{"formula": "a shorted capacitor of polar (Pca21) Hf0.5Zr0.5O2 (001) between Ti-ended TiN(111) electrodes", "case": "8 cation planes thick, ordered alloy, rock-salt TiN strained to fit the film, abrupt single-domain model, polarization counted from cubic fluorite, polarized from bottom to top, with one O vacancy between cation planes 6 and 7 from the bottom, on a site that is threefold in the bulk, one per 79 Å², neutral cell", "xc": "PBEsol with a finer k-mesh on r2SCAN+rVV10 geometries", "remark": "not checked against measurements; the film became distorted at an interface", "E_f(vacancy) (vs. O2 at 0 K, uncorrected) [eV]": 6.03}
{"formula": "polar Pca2_1 Hf0.5Zr0.5O2(111) slab between the (0001) faces of two ruthenium electrodes shorted together", "case": "6 cation planes thick, ordered alloy, hcp Ru strained to fit the film, abrupt single-domain model, polarization counted from cubic fluorite, polarized from bottom to top, with one O vacancy just under cation plane 3 from the bottom (by its place in the cubic fluorite), on a site that is threefold in the bulk, one per 45 Å², neutral cell", "xc": "PBEsol with a finer k-mesh on r2SCAN+rVV10 geometries", "remark": "not checked against measurements; includes a change in the film far from the defect", "E_f(vacancy) (vs. O2 at 0 K, uncorrected) [eV]": 6.00}
{"formula": "polar Pca2_1 Hf0.5Zr0.5O2(001) slab between the (110) faces of two rhodium electrodes shorted together", "case": "8 cation planes thick, ordered alloy, fcc Rh strained to fit the film, abrupt single-domain model, polarization counted from cubic fluorite, polarized from bottom to top, with one O vacancy in the outermost layer at the top interface, one per 79 Å², neutral cell", "xc": "LDA on r2SCAN+rVV10 geometries", "remark": "not checked against measurements", "E_f(vacancy) (vs. O2 at 0 K, uncorrected) [eV]": 4.07}
{"formula": "TaN/o-Hf0.5Zr0.5O2/TaN stack in short circuit ((001)-oriented Pca2_1 film, Ta-terminated (111) electrodes)", "case": "8 cation planes thick, ordered alloy, rock-salt TaN strained to fit the film, abrupt single-domain model, polarization counted from cubic fluorite, polarized from bottom to top, with one O vacancy in the outermost layer at the bottom interface, one per 79 Å², neutral cell", "xc": "PBEsol on r2SCAN+rVV10 geometries", "remark": "not checked against measurements; an electrode reconstructed; includes a change in the film far from the defect; includes the electrode's rearranging", "E_f(vacancy) (vs. O2 at 0 K, uncorrected) [eV]": 4.70}